formula, case, theory, remark, result
β-Si3N4(0001) with 6.0 Si-H and 6.0 NH per nm², "(dimethylamino)trimethylsilane adsorbed, 1.50 nm² cell", optB88-vdW//r²SCAN+rVV10, not checked against measurements, molecular adsorption energy (negative if bound) -0.72 eV
Si + Cs system (two neutral atoms in free space), "lowest-lying state found, unrestricted orbitals", scalar-relativistic LDA, unlike r2SCAN's, net number of unpaired spins (1.1 Å apart) 1; net number of unpaired spins (2.4 Å apart) 1